Calculated properties

Si(100)-(2×1), with one H on each dimer atom, etch step H2O2(g) → H2O (near the surface, with no covalent bond to it) + O (on a further Si and a further Si), with the surface's Si-Si parted (the first reaction of H2O2 near the Si-Si dimer bond of (*Si)2(*SiH)SiH; biaxially strained by -2%), 1.14 nm² cell / HSE06-D3(BJ)//r2SCAN+rVV10 (remark: not checked against measurements) / energy change on adsorption of the intact reactant (negative if bound) -0.21 eV / energy of reaction (infinitely separated reactants to product) -5.22 eV
α-cristobalite SiO2(101) surface with 4.9 single silanol groups/nm², reaction O-SiHCl2* + H2 → O-SiH2Cl* + HCl (co-reactant's ligand exchange; following O-H* + SiHCl3 → O-SiHCl2* + HCl; the grafted Si is bonded to one O of the surface), 1.63 nm² cell / r2SCAN+rVV10 (remark: not checked against measurements) / energy change on reactant adsorption (adsorbed minus separated) -0.05 eV / reaction energy from separated reactants to separated products 1.07 eV / reaction energy from separated reactants to separated products at the most favorable site found 0.98 eV / ΔE (separated reactants → adsorbed products, before desorption) 0.86 eV / ΔE_des (gaseous product) 0.20 eV
Ge(111) with one H bonded to every outermost Ge atom, etch step (*Ge)3GeBr + HCl(g) → (*Ge)2GeBrCl + *GeH (HCl breaking the Ge-Ge back bond), 1.25 nm² cell / RPBE//r2SCAN+rVV10 (remark: not checked against measurements) / energy of adsorption before the reaction step (negative if bound) -0.02 eV / product energy with respect to the separated reactants 1.11 eV
(0001) surface of β-Si3N4 terminated by NH2 (6.0 nm⁻²) and NH (6.0 nm⁻²), etch step (*N)2SnF2 + HCl(g) → (*N)SnClF2 + *NH (HCl breaking the Sn-N back bond; once the site has reacted with 1 HF; Sn in place of the reacting Si atom; the site also has a dative bond to *NH2), 1.50 nm² cell / RPBE//r2SCAN+rVV10 (remark: not checked against measurements; a proton is already shared or passed in the adsorbed state) / energy change on adsorption of the intact reactant (negative if bound) -0.50 eV